First-principles data

With optB88-vdW, we obtain for mercuric chloride (space group No. 166) (constrained to the CdCl<sub>2</sub> lattice) a bulk modulus B<sub>0</sub> of 30 GPa.
Calculations on Sn<sub>2</sub>HgCa<sub>4</sub> (space group No. 166) with MS1 (remark: doubtful: it includes the strain energy of another functional's geometry) yield a formation energy from the elements of -0.7 eV/atom.
With DFT (LDA), we obtain for 1T-titanium diselenide (uniaxial strain ε = +0.75% along [1-100]) a reflectivity R(λ = 589 nm) of 29.57 %, a refractive index at 589 nm of 2.240, an optical extinction coefficient at a wavelength of 589 nm of 1.491, a refractive index at 193 nm of 1.025 and an optical extinction coefficient at a wavelength of 193 nm of 1.415. As measured, unstrained TiSe2 (P-3m1) has a refractive index of 5.92.
With rSCAN, we obtain for GaAlCu<sub>2</sub>Se<sub>4</sub> (space group No. 82) a hole eff. mass (directional harmonic avg.) of 0.341 m_e and a median optical excitation energy of 5.003 eV.
Calculations on LiNbO3 (space group R-3c) (on the lattice of LiUO3) with DFT (r2SCAN) yield a G<sub>VRH</sub> of 76.11 GPa, a Young's modulus (Voigt–Reuss–Hill average) of 155.9 GPa, an elastic tensor component C<sub>11</sub> of 120.8 GPa, an elastic tensor component C<sub>12</sub> of -10.39 GPa and an elastic tensor component C<sub>13</sub> of 24.99 GPa. When unstrained LiNbO3 (R3c) is measured, the shear modulus is 68 GPa and the Young's modulus is 170 GPa.
Calculations on Zn<sub>2</sub>Cd<sub>5</sub>Se<sub>7</sub> (space group No. 160) with hybrid DFT (HSE06) yield a calculated lowest direct bandgap of 1.590 eV.
With hybrid DFT (HSE06), we obtain for fergusonite lutetium niobate (space group No. 15) (+4.5% (001) biaxial strain, out-of-plane dimension fixed) a calculated bandgap energy of 5.3 eV.
Calculations on PtRhV<sub>2</sub> (space group No. 123) with HISS yield a lowest zone-center optical phonon frequency (negative if imaginary) of 85.19 cm^-1.